Simulation summary

Q: What does HSE06 give for an N vacancy near the interface of SiO₂ deposited on the polar faces of Al₀.₂₅Ga₀.₇₅N (depth 5.8 Å in Al₀.₂₅Ga₀.₇₅N, interface 2 = N-polar (0001̄) Al₀.₂₅Ga₀.₇₅N meeting SiO₂, 2 Al + 2 Ga nearest neighbours) (remark: one site in one model; a metastable level; includes a wider rearrangement of the stack; not converged with the cell's size; an unsure charge correction; this method missed its lab check; includes rebonding)?
A: The defect transition level above the valence band of Al₀.₂₅Ga₀.₇₅N for charge +3 → +2, without lattice relaxation after the transition is 1.95 eV, the Franck-Condon relaxation energy in charge state +2 after the vertical transition from +3 is 1.04 eV, the defect transition level above the valence band of Al₀.₂₅Ga₀.₇₅N for charge +2 → +3, without lattice relaxation after the transition is -0.13 eV, the Franck-Condon relaxation energy in charge state +3 after the vertical transition from +2 is 1.03 eV and the total mass-weighted displacement, +3/+2 is 3.8 amu^½ Å.